Calculated properties

cubic Ir (space group Fm-3m), self-supporting film (orientation (100), thickness 2.31 nm), 12-layer slab at 300 K, current in the [011] direction; PBEsol on rescaled r2SCAN geometries (remark: not checked against measurements); ballistic conductance per width 49.0 G₀/nm; ballistic conductance per cross-sectional area 1.65 ×10¹⁵ S/m²; ratio to the bulk's ballistic conductance per area 0.808; ratio to the bulk's conductivity (at the same constant relaxation time) 0.666
cubic Mo (space group Im-3m), self-supporting film (orientation (100), thickness 1.1 nm), 7-atomic-layer slab, ordered H adsorption on the top side at a coverage of 10.1 × 10¹⁴ atoms/cm², conduction along [011] at 300 K; RPBE on rescaled r2SCAN geometries (remark: not checked against measurements); ballistic conductance per width (Fermi level shifted by -0.2 eV) 11.6 G₀/nm; ballistic conductance per width (Fermi level shifted by -0.1 eV) 12.1 G₀/nm; ballistic conductance per width (Fermi level shifted by +0.1 eV) 11.9 G₀/nm; ballistic conductance per width (Fermi level shifted by +0.2 eV) 11.6 G₀/nm
cubic NiAl (space group Pm-3m), self-supporting film (orientation (111), thickness 1.07 nm), 13 atomic layers thick, Al-terminated top and bottom, top side covered with 7.1 ordered Cl adatoms per nm², current in the [1-21] direction at 300 K; DFT (r2SCAN) (remark: not checked against measurements); ballistic conductance per width (Fermi level shifted by -0.2 eV) 10.7 G₀/nm; ballistic conductance per width (Fermi level shifted by -0.1 eV) 8.93 G₀/nm; ballistic conductance per width (Fermi level shifted by +0.1 eV) 10.2 G₀/nm; ballistic conductance per width (Fermi level shifted by +0.2 eV) 9.52 G₀/nm
Rh (space group Fm-3m), free-standing 1.33 nm thick (100) film, 7 atomic layers, 300 K, current along [001]; PBEsol on rescaled r2SCAN geometries (remark: not checked against measurements); ballistic conductance per width (Fermi level shifted by -0.2 eV) 33.7 G₀/nm; ballistic conductance per width (Fermi level shifted by -0.1 eV) 33.2 G₀/nm; ballistic conductance per width (Fermi level shifted by +0.1 eV) 33.1 G₀/nm; ballistic conductance per width (Fermi level shifted by +0.2 eV) 33.8 G₀/nm